DFT results

formula; symmetry; system; theory; remark; result
hydrogenated amorphous SiCN with 21 atomic percent hydrogen (simulated as Si46N32C26H28); -; one Kr atom, lowest-energy interstitial site of one cell, centre 2.22 Å from the nearest pristine host atom, shortest contact with the host Kr···H 2.28 Å, static configuration; r2SCAN+rVV10; the glass is a bond-switching model; "harmonic wavenumber of the guest with the glass held still (highest mode) 130 cm-1; harmonic wavenumber of the guest with the glass held still (2nd highest mode) 110 cm-1; harmonic wavenumber of the guest with the glass held still (3rd highest mode) 80 cm-1"
α-Al2O3; R-3c; Mg_Al–H_i pair, charge -1, spin 1/2, about C3 symmetry, nucleus: Al with 6 O at 1.83 to 2.02 Å, 3.65 Å from the atom with the most spin, mean of 3 alike; DD-PBE0 on HSE06 geometries; this charge is never the stable one; "quadrupole coupling eQVzz/h of ²⁷Al 2.25 MHz; net spin on the atom (in its Voronoi cell) 0.001 electrons"
CH3-covered Si/Ti-terminated C54-TiSi2(131) (a < b < c setting); -; 1.11 nm² of surface per periodic cell; r2SCAN+rVV10//rev-vdW-DF2; "not checked against measurements; the surface itself rearranges; at best metastable in rev-vdW-DF2"; mean adsorption energy per adsorbate (negative if bound) (11.8 per nm²) -1.52 eV
amorphous Ta2O5 with 4.7 OH per nm²; -; band of the O-H stretch of hydrogen-bonded OH bonded to Ta (one mode per cell), 1.3 nm² cell; r2SCAN+rVV10; one small patch, and a learned potential made the glass; "mean length of the stretching bonds 0.979 Å; Cartesian force constant between the bond's two atoms (along the bond) 41.9 eV/Å²; hydrogen-bond length from H to O 1.94 Å"
gaseous PtMe; -; name: methylplatinum; ωB97M-V//ωB97X-D3(BJ); -; "Pt 6s share of the extra electron's orbital in the relaxed anion 61 %; Pt 5d share of the extra electron's orbital in the relaxed anion 33 %; C 2p share of the extra electron's orbital in the relaxed anion 5 %; root-mean-square radius of the extra electron's orbital in the relaxed anion 1.8 Å"
hydrogenated amorphous silicon nitride (SiN:H) with 20% H (modelled as Si44N62H26); -; one triplet O2 molecule; transition-state theory on r2SCAN+rVV10; "not checked against measurements; the glass is a bond-switching model; the search can miss sites where the gas takes an electron or reacts; for the intact gas, which may also react with the glass; may be too low, as a cell with no path isn't counted; uncertain by an order of magnitude or more; a real film may be far more permeable; in some cells the gas is partly an ion, which semilocal DFT favours, or some of the gas's spin passes to the glass"; "log10 of the permeability in mol/(m s Pa) (dilute gas, 25 °C, median over 4 cells) -47.8; log10 of the permeability in mol/(m s Pa) (dilute gas, 200 °C, median over 4 cells) -35.9; log10 of the permeability in mol/(m s Pa) (dilute gas, 400 °C, median over 4 cells) -29.9"
InGaZnO4 quenched into the amorphous state at 3 K ps⁻¹; -; "In atom (bonded to 5 O; 3.73 Å from the defect) at an O vacancy (charge +2; the missing O was bonded to 3 Ga; nearest metals Ga at 1.7 Å, Ga at 2.1 Å, Ga at 2.7 Å, Ga at 2.7 Å and In at 3.3 Å)"; HSE06 on r2SCAN geometries; "such values missed their lab check, which had only other elements; a learned potential made the glass; includes a lasting rearrangement of the glass"; quadrupole coupling C_Q of ¹¹⁵In -226 MHz
interstitial H near the interface of pseudomorphic Si0.75Ge0.25 on Si(001); -; 1.3 Å into the Si from interface 1, bonded to 2 Si at charge +1, bonded to 1 Si at charge -1; HSE; "one site in one model; this method missed its lab check"; isotropic Si-29 hyperfine coupling of the atom with the most spin (charge state 0) -122.3 MHz
layered hexagonal (held flat) GaN with B on 4.17% of the cation sites; -; clamped to the wurtzite phase's (0001) plane at +1% biaxial strain, one quasi-random Ga46B2N48 cell; r²SCAN; not checked against measurements; "lattice constant a 3.189 Å; lattice constant c 5.109 Å"
all-amorphous Al2O3-on-Si3N4 stack; -; "N atom (bonded to 3 Si at 1.67 to 1.74 Å; 5.7 Å into the amorphous Si3N4 from the interface) in a stack"; HSE06 ΔSCF; "atoms' shifts narrowly missed their lab check; one small model of the interface"; core-level N 1s binding-energy shift (relative to the mean line inside the amorphous Si3N4) -0.01 eV
transition state in the aqueous cleavage of the Si-N bond of Si(NH2)3-N(SiH3)2 (a cluster model of silicon nitride) by HCl; -; "3 further explicit waters, etchant at 1 mol/L, its parts already together, direct path with no adduct; at this point: Si-Cl forms and Si-N breaks"; ωB97M-V/SMD//B3LYP-D4; -; "Si-N Wiberg bond order (bond to the leaving group) 0.21; intrinsic atomic orbital charge on the central Si 1.61 e; intrinsic atomic orbital charge on the leaving N -1.15 e; Si-Cl Wiberg bond order (forming bond) 0.63"
SiH4 on θ-TaN(0001) with a full NH layer in place of the next N layer; -; coverage 1.12 × 10¹⁴ cm⁻², molecular state; r2SCAN+rVV10; an idealized termination; "deformation energy of the surface 0.00 eV; deformation energy of the adsorbate 0.00 eV; interaction energy of the deformed adsorbate and surface -0.22 eV; nonlocal dispersion term of the adsorption energy -0.16 eV; zero-point energy change on adsorption 0.03 eV; highest harmonic wavenumber of the adsorbate 2231 cm-1"
regular Hf-O bond near the interface of monoclinic HfO2(001) on amorphous SiO2; -; 0.3 Å into the monoclinic HfO2 from interface 1, total charge 0, reaction: Hf-O + HF → Hf-F + H-O; RPBE + transition-state theory with a kT/h prefactor; "one path at one site in one model; the bonds that change differ from those named; not checked against measurements"; "log10 of the zero-point-corrected forward rate per second (at 125 °C) 10.8; log10 of the zero-point-corrected forward rate per second (at 400 °C) 11.9"
one Mo atom coadsorbed with 0.25 monolayer of S on Cu(100); -; -; RPBE; "not checked against measurements; the adatom is metastable, as it's lower once it enters or rearranges the surface; functionals disagree on its spin; the added element's arrangement is assumed"; hopping diffusion barrier in the easiest direction 0.648 eV
reaction Mo(N(CH3)2)2* → Mo(CH3NCH2)(N(CH3)2)* + H* on Mo/N-terminated β-Mo2N(001); -; -; rev-vdW-DF2; "this method missed its lab check; the barrier may be too low, as DFT didn't follow the whole path"; activation barrier from the adsorbed reactant 0.62 eV
cleavage of the Si–Si bond in the Si cluster model Si(OH)3-SiH3 by aqueous HF2⁻; -; 3 additional explicit H₂O, etchant at 1 mol L⁻¹, associative reaction path; B3LYP-D4/C-PCM; this method missed its lab check; Gibbs energy rise at 25 °C (between the two points that set ωB97M-V's barrier) 55.2 kJ/mol